r²SCAN with semicore states predicts that an O atom (bonded to 1 In, 1 Ga and 1 Zn at 1.84 to 2.13 Å) (the higher in coupling of 2 such) in amorphous InGaZnO4 quenched at 270 K/ps (melt-quench model no. 5, without defects) (remark: such values missed their lab check; a learned potential made the glass) has a quadrupole coupling C_Q of ¹⁷O of 5.54 MHz.